Calculated properties

According to DFT (r2SCAN), the (10-11) surface of ErLu2Fe9 [R-3m] has a WF of 3.22 eV. According to rev-vdW-DF2, WSi15F64 [P-43m] has a crystal density of 2.36 g cm⁻³ and an energy above the convex hull of competing phases of 34 meV per atom. At the DFT (r2SCAN) level, CuSm2As3O [Pnma, orthorhombic] shows a heat of formation of -1.63 eV/atom. According to DFT (r2SCAN), NdCa2SbO6 [P2_1/c, monoclinic] has a crystal density of 5.35 g cm⁻³. According to DFT (r2SCAN), In8WP7F48 [P-1, triclinic] (remark: the magnetic order is undecided) has a highest magnetic moment on any atom of 0.42 μB, a magnetisation μ0M of 0.01 T and an energy advantage of parallel spin alignment over the best alternative arrangement of 0.0 meV per magnetic atom. According to DFT (r2SCAN), tetragonal barium titanate [P4mm, tetragonal] has a crystal density of 5.97 g cm⁻³, an energy above the convex hull of competing phases of -39 meV per atom and an energy of cohesion of 6.46 eV/atom. In experiments on it, the density is 6 g/cm³ (perovskite, approximate). According to DFT (r2SCAN), Ru5CoSc6 [Immm, orthorhombic] has a crystal density of 7.12 g cm⁻³, an energy above the convex hull of competing phases of 6 meV per atom, an energy of cohesion of 5.55 eV/atom and a DOS(EF) of 0.64 per eV per atom. At the r2SCAN+U level, Cu2VO7As [Cm, monoclinic] shows a heat of formation of -1.50 eV/atom.